Simulation summary

HSE run on CaYPt₂ (P4/mmm), Y_Pt⁰ defect, 32-site supercell finished: electronic density of states near the Fermi level (within about 0.4 eV) = 0.415 states/eV per atom
r²SCAN run on ZrSi2 (P21/m) finished: electronic density of states near the Fermi level (within about 0.4 eV) = 0.268 states/eV per atom, VRH shear modulus G = 99.25 GPa, modulus of elasticity (Hill average) = 237.2 GPa, ν (Hill average) = 0.195, longitudinal sound speed in the polycrystalline material = 7.332 km/s, S-wave velocity of the polycrystalline material = 4.514 km/s; vs lab value: ZrSi2 (Cmcm): Young's modulus = 262.82 GPa (293 K), Poisson's ratio = 0.22
rev-vdW-DF2 run on PdNb2S6 (C2/m), Te substituting for S (site 2 of 3), 1 in 18 finished: electronic density of states near the Fermi level (within about 0.4 eV) = 0.195 states/eV per atom
r²SCAN+rVV10 run on LaPtPd4 (Cmmm) finished: electronic density of states near the Fermi level (within about 0.4 eV) = 0.675 states/eV per atom
GGA-PBEsol run on Ir₂NiCu₂Al₅ (Amm2), Si_Al defect (next to 6 Al, 6 Cu and 2 Ni), 1 out of 20 finished: electronic density of states near the Fermi level (within about 0.4 eV) = 0.306 states/eV per atom
WC run on tetragonal yttrium dicarbide (I4/mmm), S_C defect, 6.25% S substitution finished: electronic density of states near the Fermi level (within about 0.4 eV) = 0.247 states/eV per atom
HSE12s run on ZrAuGe₂ (P4/nmm), Al_Ge defect (next to 4 Ge and 4 Zr), 1 out of 16 finished: electronic density of states near the Fermi level (within about 0.4 eV) = 0.371 states/eV per atom
GGA-PBEsol run on η-Ti₄Ni₂O, Mo_Ti defect (16-fold site), 1 out of 16 finished: electronic density of states near the Fermi level (within about 0.4 eV) = 1.011 states/eV per atom, spin polarization ratio near the Fermi energy = 2.28 %, max. atomic spin moment m_s = 0.142 Bohr magnetons
GGA-PBEsol run on FeNi₅ (P2/m) finished: electronic density of states near the Fermi level (within about 0.4 eV) = 1.043 states/eV per atom, spin polarization ratio near the Fermi energy = -56.30 %, max. atomic spin moment m_s = 2.762 Bohr magnetons
GGA-PBEsol run on Ru₄IrCo₅ (P3m1), Cu_Co defect (site 1 of 5), 5% Cu substitution finished: electronic density of states near the Fermi level (within about 0.4 eV) = 1.010 states/eV per atom, spin polarization ratio near the Fermi energy = -23.54 %, M_tot per cell = 29.06 Bohr magnetons, max. atomic spin moment m_s = 1.706 Bohr magnetons
HSE run on AgSbTe₂ (silver antimony telluride) (P3̄m1), V_Te⁰ defect (next to 6 Sb), 36-site supercell (remark: doubtful: the cells may differ in a second way, such as a distortion that only some of them made, so their differences needn't come from the stated change) finished: electronic density of states near the Fermi level (within about 0.4 eV) = 0.303 states/eV per atom
rev-vdW-DF2 run on CuAl4 (I4/mmm), Ge substituting for Al (next to 8 Al and 4 Cu), 12.5% Ge finished: electronic density of states near the Fermi level (within about 0.4 eV) = 0.339 states/eV per atom
r²SCAN run on InGa₄P₂N₂Sb (Cm) (remark: doubtful) finished: electronic density of states near the Fermi level (within about 0.4 eV) = 0.092 states/eV per atom
GGA-PBEsol run on Cr₄GeC₂P (P6̄m2), S_P defect, 1 out of 4 (remark: doubtful) finished: electronic density of states near the Fermi level (within about 0.4 eV) = 0.943 states/eV per atom, spin polarization ratio near the Fermi energy = 12.65 %, M_tot per cell = 6.162 Bohr magnetons, max. atomic spin moment m_s = 0.605 Bohr magnetons
r²SCAN+SOC run on Zr₆IrSb₂ (P31m) finished: electronic density of states near the Fermi level (within about 0.4 eV) = 0.732 states/eV per atom
r²SCAN run on BaGa₃Al₄ (P4/mmm) (remark: doubtful) finished: electronic density of states near the Fermi level (within about 0.4 eV) = 0.234 states/eV per atom
HSE03 run on Pt7Ni5 (P2/m) finished: electronic density of states near the Fermi level (within about 0.4 eV) = 0.474 states/eV per atom, spin polarization ratio near the Fermi energy = -18.83 %, max. atomic spin moment m_s = 1.301 Bohr magnetons
SG4 run on Zr₃PtPd₂Al₃ (P31m) finished: electronic density of states near the Fermi level (within about 0.4 eV) = 0.653 states/eV per atom
GGA-PBEsol run on BaCuCrAs₂ (I4̄m2), Cr_As⁰ defect, 25-site supercell (remark: doubtful) finished: electronic density of states near the Fermi level (within about 0.4 eV) = 0.544 states/eV per atom, spin polarization ratio near the Fermi energy = 56.68 %, M_tot per cell = 11.05 Bohr magnetons, max. atomic spin moment m_s = 2.822 Bohr magnetons
HSE run on Ga₇AlN₅As₃ (P1), C_N defect (site 3 of 5), 1 out of 10 finished: electronic density of states near the Fermi level (within about 0.4 eV) = 0.054 states/eV per atom
rev-vdW-DF2 run on Zr₂Pd₉Cu (P4/mmm) finished: electronic density of states near the Fermi level (within about 0.4 eV) = 0.639 states/eV per atom
vdW-DF2 run on Ni6In2SnSb (P-6m2) finished: electronic density of states near the Fermi level (within about 0.4 eV) = 0.771 states/eV per atom
HSE run on Ti₂AlN MAX phase, Mo_Al defect, 1 out of 8 finished: electronic density of states near the Fermi level (within about 0.4 eV) = 0.311 states/eV per atom
OFR2 run on Ge₂BiGaTe₅ (R3m) finished: electronic density of states near the Fermi level (within about 0.4 eV) = 0.341 states/eV per atom
HISS run on Ta₁₀Ga₆C (P3̄1m), V_Ta⁰ defect (site 2 of 3), 34-site supercell finished: electronic density of states near the Fermi level (within about 0.4 eV) = 0.340 states/eV per atom
LDA+SOC run on PuAl3 (Pm-3m) (remark: not the ground state) finished: electronic density of states near the Fermi level (within about 0.4 eV) = 1.437 states/eV per atom, max. atomic spin moment m_s = 4.230 Bohr magnetons, maximum magnitude of the site-projected orbital moment = 2.384 Bohr magnetons
r²SCAN run on AgIn₁₂Bi₆ (R3̄) finished: electronic density of states near the Fermi level (within about 0.4 eV) = 0.466 states/eV per atom
MS-PBEl run on AgInSbS₄ (Imma), Br_S defect (next to 1 Ag, 1 In and 2 Sb), 1 out of 16 finished: electronic density of states near the Fermi level (within about 0.4 eV) = 0.295 states/eV per atom
r²SCAN run on Sc₂SbS (R3m) finished: electronic density of states near the Fermi level (within about 0.4 eV) = 0.551 states/eV per atom
r²SCAN run on Ti₄NbCN₄ (R3m), V_Nb⁰ defect, 40-site supercell finished: electronic density of states near the Fermi level (within about 0.4 eV) = 0.335 states/eV per atom
HSE run on CaMgNi₂In₄ (Amm2), Cd_Ca defect, 1 out of 4 finished: electronic density of states near the Fermi level (within about 0.4 eV) = 0.324 states/eV per atom
r²SCAN-L run on Y₆CSe₅ (C2/m) finished: electronic density of states near the Fermi level (within about 0.4 eV) = 0.418 states/eV per atom